According to PBEsol ΔSCF on r²SCAN+rVV10 geometries, a Si atom (in C3H7Cl2Si; bonded to C and 2 Cl, and to O of the surface) of reacted Si(nPr)Cl3 (split into C3H7Cl2Si (on O) and Cl (on Mo)) on Mo(110) slab with a p(2×1) array of O adatoms in threefold-coordinated hollows (½ monolayer) (coverage 0.89 per nm²) (remark: its lab check passed, but had no case like this; other products may be lower) has a binding energy of the Si 2p3/2 photoemission line (zero at the Fermi level, calibrated using one measured line) of 102.41 eV.

According to HSE06 on r²SCAN geometries, a Zn atom (bonded to 4 O; 3.71 Å from the defect) at an O vacancy (charge +2; the missing O was bonded to 1 Ga and 2 Zn; nearest metals Zn at 1.9 Å, Ga at 2.1 Å, Zn at 2.6 Å, Zn at 2.8 Å and Zn at 3.3 Å) in amorphous InGaZnO4 (remark: such values missed their lab check; a learned potential made the glass) has a C_Q (e²qQ/h) of ⁶⁷Zn of 21.5 MHz.

According to LDA on r²SCAN+rVV10 geometries, an unsupported 6-cation-layer HfO2 (100) slab cleaved from the antipolar Pbca phase (indexed on a 10.0 × 5.2 × 5.0 Å cell, with 2 HCl taken up on each face per 26 Å² cell) (remark: not checked against measurements) has a specific surface energy (mean of both faces, relative to the crystal and free HCl at 0 K) of -0.50 J/m^2, a formation energy relative to monoclinic P21/c bulk and gas-phase HCl at 0 K of -108.3 meV per cation, an E(parent bulk) − E(monoclinic P21/c bulk) of 28.9 meV per cation and an average adsorption energy E_ads per HCl molecule, referenced to the clean slab (negative if favourable) of -2.191 eV.

At the optB88-vdW//r²SCAN+rVV10 level, the reaction O-H* + Mo(NtBu)2(NMe2)2 → O-Mo(NtBu)2(NMe2)* + HNMe2 (Mo(NtBu)2(NMe2)2 = bis(tert-butylimido)bis(dimethylamido)molybdenum) at a full inhibitor layer of acetic acid (bound by AcOH + OH* → C2H3O2* + H2O; 3.4 per nm²) on a-SiO2 (4.1 OH/nm²) (1.45 nm² cell) (remark: not checked against measurements; an unconfirmed saddle; one patch of a glass that a learned potential made; the slab has a lower form) shows a transition-state energy relative to the separated reactants of -0.48 eV and an activation energy from the adsorbed state of 0.70 eV.

At the HSE06 level, N on the O site in monoclinic Ga2O3 (in its lowest form at each charge) (remark: not checked against measurements) shows a ΔE_f (q = +1, E_F = E_VBM) at a hydrostatic volume change ΔV/V_0 = -1.5% of 59 meV, a ΔE_f (q = +1, E_F = E_VBM) at a hydrostatic volume change ΔV/V_0 = +1.5% of -57 meV, an E_form(ε_biax = -2%) − E_form(ε_biax = 0), (001) plane, q = +1, E_F = E_V of 411 meV, an E_form(ε_biax = +2%) − E_form(ε_biax = 0), (001) plane, q = +1, E_F = E_V of -288 meV, a ΔE^f (q = +1, E_F = E_v, σ ∥ [100], ε = -1%) of 107 meV and a ΔE^f (q = +1, E_F = E_v, σ ∥ [100], ε = +1%) of -102 meV.

According to r²SCAN ΔSCF on r²SCAN+rVV10 geometries, a Zn atom (in CH3Zn; bonded to C, and to 2 Ni and Al of the surface) of reacted ZnMe2 (split into CH3Zn (on Al and Ni) and CH3 (on Al and Ni)) on pristine NiAl (110) facet (coverage 1.08 per nm²) (remark: not checked against measurements; other products may be lower) has a core-level Zn 2p3/2 binding-energy shift (relative to Zn bonded to 2 C in gaseous ZnMe2, after adding the adsorbate-free surface's work function) of -2.57 eV, an initial-state part of the Zn 2p3/2 shift (relative to Zn bonded to 2 C in gaseous ZnMe2, after adding the adsorbate-free surface's work function) of 0.65 eV and a final-state (screening) part of the Zn 2p3/2 shift (relative to Zn bonded to 2 C in gaseous ZnMe2, after adding the adsorbate-free surface's work function) of -3.22 eV.

At the transition-state theory on r²SCAN+rVV10 level, the reaction Hf(NEtMe)4 → C12H31HfN4* + H* (by C-H scission; Hf(NEtMe)4 = tetrakis(ethylmethylamido)hafnium) at a full inhibitor layer of ethanol (bound by EtOH → C2H5O* + ½ H2; 5.7 per nm²), less one molecule per cell, on clean Ru(0001) (1.57 nm² cell, gas at 10 Pa) (remark: not checked against measurements; assumes that the H is carried off; with estimated vibrations) shows a log10 of net reaction events per site per second at 150 °C, disregarding competing reactions of -7.1, a log10 of net reaction events per site per second at 250 °C, disregarding competing reactions of -7.1 and a log10 of net reaction events per site per second at 350 °C, disregarding competing reactions of -7.0.

According to LAK on r²SCAN geometries, a Ga atom (with a share of the trapped electrons; neighbours O at 1.88, 1.89 and 1.90 Å; nearest metal Ga at 2.48 Å; 1.66 Å from the defect) at an O vacancy holding one H (charge -1; as H on metal; the missing O was bonded to 1 In and 2 Ga; nearest metals Ga at 1.5 Å, Ga at 1.7 Å, In at 2.7 Å, Zn at 3.1 Å and In at 3.5 Å) in amorphous phase of In-Ga-Zn-O with 1:3:2 cation stoichiometry (remark: such values missed their lab check; a learned potential made the glass; metals trap two of the electrons, and in HSE06 such forms are almost never as stable as charge +1) has a ⁷¹Ga quadrupolar coupling constant C_Q of -21.3 MHz and a η_Q of 0.26.

At the LDA level, wurtzite-phase AlN in which 25% of the cations are replaced by magnesium and 25% by zirconium, with the substituents filling neighboring basal cation layers one by one (stress-free, Al24Mg12Zr12N48 cell, single domain) (remark: not checked against measurements) shows a piezoelectric constant e33 of 1.71 C/m2, a piezoelectric constant e31 of -0.55 C/m2, a piezoelectric constant e15 of -0.48 C/m2 and an e31,f of -1.50 C/m2.